## CuC2S2O6F6 in P-1, #2
r²SCAN+rVV10 results
electric field gradient (EFG) V_zz at sulfur nuclei: 1.76 ×10²¹ V/m²
asymmetry parameter of the electric field gradient at S: 0.65
absolute value of the nuclear quadrupole coupling constant of sulfur: 2.95 MHz
highest-frequency S NQR line: 1.58 MHz